Computed values

Formula  System  Functional  Remark  Result
bare Cu(110)  ordered monolayer of the amine C8H19N (R-NH2 → RNH2*, R = octyl), 4.46 molecules per nm², 2 per cell  rev-vdW-DF2  -  number of gauche defects in the tails 0 per cell; ⟨N_bonds⟩ (molecule–surface) 1 per molecule; average N(molecule)–Cu(surface) bond distance 2.12 Å
bare Ag(111) surface  ordered monolayer of the amine C18H39N (R-NH2 → RNH2*, R = octadecyl), surface density 3.97 molecules per nm², 2 in each cell  rev-vdW-DF2  not every molecule is bonded to the surface  number of gauche defects in the tails 0 per cell; ⟨N_bonds⟩ (molecule–surface) 0.5 per molecule; N(molecule)–Ag(surface) bond length 2.40 Å